Calculated properties

With ωB97M-V//r2SCAN+rVV10, we obtain for an inhibitor layer of pyridine (bound by pyridine → pyridine*) on amorphous HfO2 with 6.7 OH per nm² (1.19 nm² cell) (remark: r2SCAN+rVV10 missed its lab check on layers' densities and losses; one patch of a glass that a learned potential made; this layer may not form) a reaction energy per added molecule (from 0 to 0.8 per nm²) of -1.47 eV.
Calculations on an ordered monolayer of the carboxylic acid C3H6O2 (R-COOH → RCOO* + ½ H2, R = ethyl) on bare Cu(100) with optB88-vdW on rev-vdW-DF2 geometries (remark: not checked against measurements; a small difference, which magnifies errors) yield a reaction energy per added molecule (on going from 3.94 to 4.51 per nm², negative if favourable) of -1.4 eV and a reaction energy per added molecule (on going from 4.51 to 5.26 per nm², negative if favourable) of -1.4 eV.
With rev-vdW-DF2//r2SCAN+rVV10, we obtain for an inhibitor layer of butylamine (bound by BuNH2 → C4H10N* + ½ H2) on bare (100) face of TiN (1.78 nm² supercell) (remark: r2SCAN+rVV10 missed its lab check on layers' densities and losses) a reaction energy per added molecule (from 3.9 to 4.5 per nm²) of -0.67 eV, a reaction energy per added molecule (from 4.5 to 5 per nm²) of -0.95 eV and a reaction energy per added molecule (from 5 to 5.6 per nm²) of -0.71 eV.
Calculations on an inhibitor layer of iodoethane (bound by EtI + H* → C2H5* + HI) on a-Al2O3 with an OH site density of 7.2 sites/nm² (1.11 nm² supercell) with rev-vdW-DF2//r2SCAN+rVV10 (remark: r2SCAN+rVV10 missed its lab check on layers' densities and losses; one patch of a glass that a learned potential made; the full layer is unfavourable at 200 °C and 100 Pa; the slab has a lower form) yield a reaction energy per added molecule (from 3.6 to 4.5 per nm²) of 0.54 eV and a reaction energy per added molecule (from 4.5 to 5.4 per nm²) of 0.91 eV.
Calculations on an inhibitor layer of benzotriazole (bound by benzotriazole + OH* → C6H4N3* + H2O) on a-SiO2 with an OH site density of 4.1 sites/nm² (1.45 nm² supercell) with optB88-vdW//r2SCAN+rVV10 (remark: r2SCAN+rVV10 missed its lab check on layers' densities and losses; one patch of a glass that a learned potential made; the full layer is unfavourable at 200 °C and 100 Pa; the slab has a lower form) yield a reaction energy per added molecule (from 1.4 to 2.1 per nm²) of 0.36 eV and a reaction energy per added molecule (from 2.1 to 2.8 per nm²) of 0.58 eV.
Calculations on an inhibitor layer of chlorotrimethylsilane (bound by SiMe3Cl → SiC3H8Cl* + ½ H2) on bare Ru(0001) (1.57 nm² cell) with optB88-vdW//r2SCAN+rVV10 (remark: r2SCAN+rVV10 missed its lab check on layers' densities and losses) yield a reaction energy per added molecule (from 0 to 0.6 per nm²) of -0.62 eV.
With optB88-vdW//r2SCAN+rVV10, we obtain for an inhibitor layer of 3-hexyne (bound by hexyne → C6H9* + ½ H2) on bare W(110) surface (1.48 nm² supercell) (remark: r2SCAN+rVV10 missed its lab check on layers' densities and losses) a reaction energy per added molecule (from 0 to 0.7 per nm²) of -3.58 eV, a reaction energy per added molecule (from 0.7 to 1.3 per nm²) of -3.69 eV, a reaction energy per added molecule (from 1.3 to 2 per nm²) of -3.53 eV, a reaction energy per added molecule (from 2 to 2.7 per nm²) of -3.59 eV, a reaction energy per added molecule (from 2.7 to 3.4 per nm²) of -2.22 eV and a reaction energy per added molecule (from 3.4 to 4 per nm²) of 0.01 eV.
Calculations on an inhibitor layer of FC6H4NH2 (bound by FC6H4NH2 → C6H5NF* + ½ H2) on bare Mo(110) (1.54 nm² cell) with r2SCAN+rVV10 (remark: this method missed its lab check on layers' densities and losses; the full layer is bonded otherwise than a lone molecule) yield a reaction energy per added molecule (from 2 to 2.6 per nm²) of -1.94 eV and a reaction energy per added molecule (from 2.6 to 3.3 per nm²) of -0.21 eV.